DFT results

Q: What does HSE06 give for Ga₄TiO₈ [C2/m, No. 12]?
A: The calculated minimum direct energy gap is 4.32 eV, the theoretical density is 5.21 g/cm³ and the E_hull (compound itself excluded from the hull) is 2 meV atom⁻¹.

Task: estimate the rev-vdW-DF2 result for Mg₂Ga₂Te₅ [P3̄m1, No. 164].
Answer: theoretical density 5.05 g/cm³, E_hull (compound itself excluded from the hull) 23 meV atom⁻¹ and DOS at E_F 0.01 per eV per atom

Task: estimate the r2SCAN result for the (210) surface of antiperovskite Sc3InC [Pm-3m].
Answer: surface energy per unit area 1.99 J/m²

Q: What does a fit to the RPA's screening (on r2SCAN's bands) give for Pb5Zr2Ti3O15 [Pmm2]?
A: The reciprocal screening length is 1.37 Å⁻¹.